* a free-standing (110) film of 8 cation layers cut from monoclinic (P21/c) HfO2, with 1 × (O added as a peroxide) on each face per 38 Å² cell: r2SCAN+rVV10 (remark: not checked against measurements) mean bond length of O bound to 3 cations (at the surface) 2.11 Å, mean Bader charge of O bound to 3 cations (at the surface) -1.30 e, mean bond length of peroxide O bound to 2 cations (at the surface) 2.20 Å, mean Bader charge of peroxide O bound to 2 cations (at the surface) -0.69 e
* amorphous In₂O₃ (a-In₂O₃), O atom (neighbours In at 2.02 Å (which has 5 O), In at 2.15 Å (6 O), In at 2.17 Å (5 O)), pristine structure from quench run 2: r2SCAN ΔSCF (remark: not checked against measurements; a learned potential made the glass) core-level O 1s binding-energy shift (relative to its element's mean in the defect-free film) -0.11 eV
* Ti₂N (space group P4₂/mnm, #136), diffusion of interstitial manganese: r2SCAN meta-GGA (remark: not checked against measurements) migration barrier (along [001]) 0.26 eV, solution energy at the highest saddle (against bulk Mn) 4.47 eV
* Al_Rh defect 4.0 Å below the Rh(110) surface: r2SCAN+rVV10 on rescaled rev-vdW-DF2 geometries (remark: the same calculation in rev-vdW-DF2 missed its lab check on pure metals; reference state: run without spin, though it may be magnetic) segregation energy (from the like site 5.2 Å deep, negative if this site is favored) -0.05 eV
* thermal ALD of IrSi on Si-terminated IrSi(011) (axes b < a < c) from IrCp(CO)2, then SiHCl3, then H2, doses: 10 Pa for 2 s then 100 Pa for 10 s then 100 Pa for 10 s, with 5 s purges: a mean-field microkinetic model on rev-vdW-DF2 (worse than guessing on published processes) (remark: this model missed its lab check; growth from the precursor alone may be false; the precursor already loosens a ligand as it lands; the model has no sink for the precursor's carbon, so any that stays limits growth; no sign that the precursor is stable; some by-products' volatility is assumed; rests on which adsorbates are assumed to crowd each other; the precursor may go on decomposing, so the real window may end far lower; the film may be impure) highest temperature of the ALD window (scanned from 50 to 400 °C) 275 °C
* gas-phase ion-pair formation e⁻ + SiH2(NCMe) → SiH(NCMe)⁺ + H⁻ + e⁻, NCMe: acetonitrile: ωB97M-V//ωB97X-D3(BJ) (remark: not checked against measurements) thermochemical threshold energy at 0 K 8.44 eV
* gas-phase dissociative electron attachment e⁻ + SiMe2(SH) → SiMe(SH) + CH3⁻: r2SCAN-D4//ωB97X-D3(BJ) (remark: not checked against measurements) thermochemical threshold energy at 0 K 2.42 eV
* the gas-phase dissociative electron attachment e⁻ + GaMe2F → GaMeF + CH3⁻: r2SCAN-D4//ωB97X-D3(BJ) (remark: not checked against measurements) thermochemical threshold energy at 0 K 3.08 eV